crystal  space group  system  theory  remark  result
ZrO2 (polar orthorhombic Pca2₁) doped with Ba on 3.12% of the cation sublattice and charge-balanced by vacancies on 1.56% of O sites  -  (111) film at +1% biaxial strain, one quasi-random Zr31BaO63 cell  DFT-LDA  not checked against measurements  direction-averaged clamped-strain static permittivity 25.8; κ along the surface normal of the film (static, fixed strain) 25.2; tr(ε∞)/3 5.46; static relative permittivity εr along the long axis a at constant strain 22.3; clamped static relative permittivity along b 27.3; static dielectric constant parallel to the polarization axis c at constant strain 27.6
amorphous Ga-Zn-O with Ga:Zn = 2:1  -  Ga atom (with a share of the trapped electrons; neighbours O at 1.89, 1.95, 2.00 and 2.02 Å; nearest metal Ga at 2.57 Å; 1.74 Å from the defect) at an O vacancy (charge 0; the missing O was bonded to 3 Ga; nearest metals Ga at 1.6 Å, Ga at 1.7 Å, Ga at 2.4 Å, Ga at 2.8 Å and Zn at 3.1 Å)  HSE06 ΔSCF on r2SCAN geometries  not checked against measurements; a learned potential made the glass; includes a lasting rearrangement of the glass  Ga 2p core-level shift (CLS) from the mean Ga binding energy in the pristine film -1.25 eV
β-Ga2O3 (C2/m) with W on 8.33% of the Ga sites (3.2×10²¹ cm⁻³)  -  periodic array of neutral dopants, site beside 6 O, at the undoped r2SCAN lattice, site symmetry m, no spin-orbit coupling  r2SCAN meta-GGA  not checked against measurements; dopant states pin the Fermi level, so the carrier count is an estimate  conduction-band velocity normalised to the undoped value, after correction for supercell folding, at the energy to which one electron per dopant would fill the band 0.94; spectral weight of the unfolded conduction band at the level corresponding to one electron per dopant 92 %; relative W weight in conduction-band states at the one-electron-per-dopant filling level 3.8 %; pre-doping CB weight on the replaced atom at EF for 1 e⁻ per dopant 4.0 %
(2×1) Si(100) with H on every dimer atom, one each  -  etch step (*Si)2(*SiH)SiH + HBr(g) → (*Si)2(*SiH)SiBr + H2(g) (HBr replacing H), 1.18 nm² cell  ωB97M-V//r2SCAN+rVV10  not checked against measurements  binding energy of the reactant on the surface before reaction (negative if bound) -0.18 eV; energy of reaction between the separated reactants and the separated products -0.88 eV; reaction energy from the separated reactants to the adsorbed products, before desorption -0.93 eV; energy to desorb the gaseous product 0.06 eV
(110) slab in vacuum with 3 cation layers cleaved from bulk α-PbO2-type TiO2 (space group Pbcn)  -  indexed on a 4.5 × 5.5 × 4.9 Å cell, bare  r2SCAN+rVV10  not checked against measurements; the k-mesh can miss a band edge  ionisation potential averaged over the two faces 7.61 eV; Eea averaged over the two sides 4.57 eV; calculated Eg (counting any surface states) 3.0 eV
P21/c-phase Hf0.5Zr0.5O2 with 6.25% of cation sites La, 3.12% of cation sites Ce and 1.56% of O sites vacant to compensate charge  -  stress-free, one quasi-random Zr15Hf14La2CeO63 cell  DFT-LDA  not checked against measurements  shortest edge length of the pseudo-cubic unit cell 5.102 Å; intermediate pseudocubic lattice parameter 5.206 Å; long-axis lattice parameter of the pseudocubic cell 5.233 Å
H-covered 4H-SiC(000-1) with bilayer steps, apart from the reacting sites  -  reaction CH3* + H* → CH4(g) (recombinative desorption) at an atom of a step's edge and the lower terrace's nearest (Si-CH3 and C-H), 2.62 nm² cell  r2SCAN+rVV10  -  Bader charge of reacting Si (TS) 2.80 e; Bader charge of reacting H (TS) 0.23 e
dried amorphous SiO2, with strained, exposed Si and 1.4 free OH per nm²  -  C atom (bonded to 3 H and Si; one of 3 alike) of intact adsorbed SiHMe3, coverage 0.69 per nm²  r2SCAN on r2SCAN+rVV10 geometries  one small patch, and a learned potential made the glass; the surface is metastable, as it has a lower form; at best metastable, as a reacted form is lower  Bader atomic charge q(C) in the electronic ground state -0.79 e; Q_Bader of C (final state, incl. core-hole charge) -1.40 e; gain in QTAIM electron population of the adsorbate due to the core hole (exaggerates the charge transfer) 0.08; difference between the highest and lowest initial-state C 1s shifts of like atoms 0.37 eV
gas-phase reaction Ru(chd)(CO)2 + SiH3OH → RuH(OSiH3)(chd)(CO)2  -  second reactant: a molecular model of a lone silanol, in its smallest model; surface modeled: silica; chd: 1,3-cyclohexadiene  r2SCAN-D4//ωB97X-D3(BJ)  not checked against measurements; the path may end in a higher isomer of the product  enthalpy change of the reaction at 298 K -19.2 kJ mol⁻¹
gas-phase dissociative ionization e⁻ + AlMe(OH) → Al(OH) + CH3⁺ + 2 e⁻  -  -  r2SCAN-D4//ωB97X-D3(BJ)  not checked against measurements  0 K thermochemical threshold energy 11.68 eV
clean Si(001) (2×1) with two atomic layers of Ge on top  -  reaction Si2H6(g) → SiH3* + SiH3* (dissociative adsorption; the two halves go to neighbouring atoms of two dimers in one row) at whichever two nearby dimer atoms give the lowest path (bare Ge and bare Ge), 2.36 nm² cell  transition-state theory on rev-vdW-DF2//r2SCAN+rVV10  r2SCAN+rVV10 missed its lab check on barriers  log10(rate/s⁻¹) per free site from the gas at 1 Torr, 400 °C -3.0; log10(rate/s⁻¹) per free site from the gas at 1 Torr, 600 °C -1.9; log10(rate/s⁻¹) per free site from the gas at 1 Torr, 800 °C -1.3; log10(rate/s⁻¹) per free site from the gas at 1 Torr, 1000 °C -0.7; log10 of the surface reaction rate constant in s⁻¹, starting from the adsorbed state, at 400 °C 4.3; log10 of the surface reaction rate constant in s⁻¹, starting from the adsorbed state, at 600 °C 6.0
monoclinic As2Se3  P21/c  O on Se's site, on the 4e site with 2 As neighbours at a mean 2.41 Å  DD-RSH-CAM  this charge state isn't settled  nearest-neighbour O–As distance, charge state 0 1.78 Å; oxygen displacement from the lattice site in the 0 charge state 0.67 Å; nearest-neighbour O–As distance, charge state -2 1.75 Å; oxygen displacement from the lattice site in the -2 charge state 0.74 Å
non-crystalline InGaZnO4  -  O atom (bonded to 2 In and 1 Ga; 3.13 Å from the defect) at interstitial H (charge -1; as H on metal; nearest metals Zn at 1.6 Å, Ga at 1.9 Å, Zn at 2.7 Å, Zn at 3.0 Å and Zn at 3.6 Å)  LAK on r2SCAN geometries  such values missed their lab check; a learned potential made the glass; usually not the lowest form at this charge; the sign means little, as η is near 1  electric quadrupole coupling constant C_Q of the O-17 nucleus -3.67 MHz
aqueous [Fe(C6H5O3)(H2O)4]²⁺  -  octahedral, sextet, ligand bound by 1 carbonyl O and 1 phenolic O; ligand, in any protonation state: maltolate  B3LYP-D4/C-PCM with no outer waters  -  bond length from Fe to the ligand's phenolic O 1.932 Å; bond length from Fe to the ligand's carbonyl O 2.043 Å; r_min(Fe–O_water) 2.089 Å; longest Fe–OH2 bond length 2.102 Å
the aqueous reaction HF + [BF2(OH)2]⁻ → H2O + [BF3(OH)]⁻  -  undissociated molecules at 1 mol/L in pure water, no explicit solvent  ωB97M-V/SMD//B3LYP-D4  ωB97M-V favors borates' fluorination far too much, to judge by measurements; the continuum hydrates HF too weakly  ΔG of reaction (25 °C) -51.0 kJ mol⁻¹; ΔrE (electronic) -58.6 kJ mol⁻¹
ferrite (iron)  -  Cu substitutional  DFT (PBEsol)  the same calculation in RPBE missed its lab check  defect relaxation volume 0.5 Å³; biaxial strain coefficient of the formation energy, (110) plane, tensile strain positive -8 meV/%; strain coefficient of the formation energy for uniaxial stress along [100], tension positive -2 meV/%